{"formula": "Cmcm ScGe(010) on Imma Zn2SnO4(001) [spinel (100)]", "xc": "r²SCAN+rVV10", "shortest distance across the interface [angstrom]": 1.96, "interface dipole potential step ΔV [eV]": -0.742}
{"formula": "tetragonal FePt(100)/monoclinic InGa3N4(010) [wurtzite (11-20)] interface", "xc": "r²SCAN+rVV10", "shortest distance across the interface [angstrom]": 2.05, "interface dipole potential step ΔV [eV]": 0.243}
{"formula": "Cmcm Zr3AlN(001) on Cmcm BaPdS2(010)", "xc": "r²SCAN+rVV10", "shortest distance across the interface [angstrom]": 2.54, "interface dipole potential step ΔV [eV]": 0.598}
{"formula": "fcc Au(100)/PbFCl-type LaSF(001) interface", "xc": "r²SCAN+rVV10", "shortest distance across the interface [angstrom]": 2.49, "interface dipole potential step ΔV [eV]": 0.478}
{"formula": "Fd-3m LiGa(111) on Fm-3m Na2Te(111)", "xc": "r²SCAN+rVV10", "shortest distance across the interface [angstrom]": 2.68, "interface dipole potential step ΔV [eV]": 0.730}
{"formula": "cubic Si(100)/pyrochlore La2Sn2O7(100) interface", "xc": "r²SCAN+rVV10", "shortest distance across the interface [angstrom]": 1.65}
{"formula": "δ-NbN(100)/orthorhombic KAs(001) interface", "xc": "r²SCAN+rVV10", "shortest distance across the interface [angstrom]": 2.69, "interface dipole potential step ΔV [eV]": 1.83}
{"formula": "Cmcm VB(010) on R-3m Ge4As2Te7(0001)", "xc": "r²SCAN+rVV10", "shortest distance across the interface [angstrom]": 2.21, "interface dipole potential step ΔV [eV]": -0.307}
{"formula": "P-3m1 Ta2C(0001) on I-42d AgGaSe2(103)", "xc": "r²SCAN+rVV10", "shortest distance across the interface [angstrom]": 2.50, "interface dipole potential step ΔV [eV]": 0.281}
{"formula": "Pnma PdSi(111) on F-43m BP(110)", "xc": "r²SCAN+rVV10", "shortest distance across the interface [angstrom]": 2.01, "interface dipole potential step ΔV [eV]": -0.621}
{"formula": "bcc W(110)/cubic La2Hf2O7(110) interface", "xc": "r²SCAN+rVV10", "shortest distance across the interface [angstrom]": 1.88, "interface dipole potential step ΔV [eV]": 2.03}
{"formula": "I4/mmm In(110) on Aea2 Si2CN4(100)", "xc": "r²SCAN+rVV10", "shortest distance across the interface [angstrom]": 2.37, "interface dipole potential step ΔV [eV]": -0.897}
{"formula": "fcc Au(111)/cubic LaAlO3(110) interface", "xc": "r²SCAN+rVV10", "shortest distance across the interface [angstrom]": 2.27, "interface dipole potential step ΔV [eV]": 0.920}
{"formula": "cubic C(110)/tetragonal InGaAs2(100) [zincblende (110)] interface", "xc": "r²SCAN+rVV10", "shortest distance across the interface [angstrom]": 2.00}
{"formula": "monoclinic Ni3Sn4(100)/orthorhombic AlInN2(010) [wurtzite (10-10)] interface, coincidence cell 2", "xc": "r²SCAN+rVV10", "shortest distance across the interface [angstrom]": 1.86, "interface dipole potential step ΔV [eV]": -0.249}
{"formula": "I4/mcm CuAl2(110) on Fm-3m ZrO2(111)", "xc": "r²SCAN+rVV10", "shortest distance across the interface [angstrom]": 1.82, "interface dipole potential step ΔV [eV]": 1.05}
{"formula": "P4/mmm TiAl(101) on Pnma SrCaSi(001)", "xc": "r²SCAN+rVV10", "shortest distance across the interface [angstrom]": 2.67, "interface dipole potential step ΔV [eV]": 1.94}
{"formula": "orthorhombic Y4C5(100)/orthorhombic MoO3(100) interface", "xc": "r²SCAN+rVV10", "shortest distance across the interface [angstrom]": 2.16, "interface dipole potential step ΔV [eV]": -3.10}
{"formula": "orthorhombic Ru2Si(010)/vacancy-ordered double perovskite Cs2ZrCl6(110) interface", "xc": "r²SCAN+rVV10", "shortest distance across the interface [angstrom]": 2.49, "interface dipole potential step ΔV [eV]": 0.943}
{"formula": "Fm-3m Ac(111) on P63/mmc InSe(0001)", "xc": "r²SCAN+rVV10", "shortest distance across the interface [angstrom]": 3.16, "interface dipole potential step ΔV [eV]": -2.07}
{"formula": "cubic YSe(100)/rhombohedral NaBiO3(0001) interface", "xc": "r²SCAN+rVV10", "shortest distance across the interface [angstrom]": 2.05, "interface dipole potential step ΔV [eV]": -0.693}
{"formula": "cubic HfN(100)/orthorhombic GeAsSe(001) interface", "xc": "r²SCAN+rVV10", "shortest distance across the interface [angstrom]": 2.70, "interface dipole potential step ΔV [eV]": -2.44}
{"formula": "P6222 TaGe2(0001) on P-3c1 Mg4Ta2O9(0001)", "xc": "r²SCAN+rVV10", "shortest distance across the interface [angstrom]": 2.16, "interface dipole potential step ΔV [eV]": 2.16}
{"formula": "hexagonal HfB2(11-20)/cubic KZnF3(100) interface, coincidence cell 2", "xc": "r²SCAN+rVV10", "shortest distance across the interface [angstrom]": 1.50, "interface dipole potential step ΔV [eV]": -0.585}
{"formula": "cubic VN(100)/orthorhombic ScAlN2(100) [wurtzite (11-20)] interface", "xc": "r²SCAN+rVV10", "shortest distance across the interface [angstrom]": 1.81, "interface dipole potential step ΔV [eV]": -0.713}
{"formula": "orthorhombic FeP2(001)/trigonal SiO2(10-10) interface, coincidence cell 2", "xc": "r²SCAN+rVV10", "shortest distance across the interface [angstrom]": 1.72}
{"formula": "P63/mmc Hf(0001) on P-3m1 BaMg2Bi2(0001)", "xc": "r²SCAN+rVV10", "shortest distance across the interface [angstrom]": 2.98, "interface dipole potential step ΔV [eV]": 1.66}
{"formula": "hexagonal CuAlO2(10-10)/kesterite Cu2ZnSnS4(100) interface", "xc": "r²SCAN+rVV10", "shortest distance across the interface [angstrom]": 2.05}
{"formula": "fcc Pb(110)/tetragonal SrCu2O2(100) interface", "xc": "r²SCAN+rVV10", "shortest distance across the interface [angstrom]": 2.40, "interface dipole potential step ΔV [eV]": 0.647}
{"formula": "bcc Nb(110)/hexagonal Si3N4(10-10) interface", "xc": "r²SCAN+rVV10", "shortest distance across the interface [angstrom]": 2.10, "interface dipole potential step ΔV [eV]": -0.0909}
{"formula": "rhombohedral Sb(0001)/trigonal HfS2(0001) interface", "xc": "r²SCAN+rVV10", "shortest distance across the interface [angstrom]": 3.45, "interface dipole potential step ΔV [eV]": -1.18}
{"formula": "rhombohedral Tl2O(0001)/cubic Si(111) interface", "xc": "r²SCAN+rVV10", "shortest distance across the interface [angstrom]": 2.68}